| compound | symmetry | system | theory | result |
|---|---|---|---|---|
| MnFeCo4Ni2 | P3m1 | -1% biaxial strain in the (0001) plane | DFT-LDA | density of states within about 0.2 eV of the Fermi energy 1.324 states/eV per atom; spin polarisation in the vicinity of the Fermi level -14.89 %; maximum site-projected spin moment 1.921 Bohr magnetons |
| Ga6 N5 P1 | Cm | - | GFN1-xTB (tight binding) | lowest zone-center optical phonon frequency (negative if imaginary) 68.72 cm⁻¹ |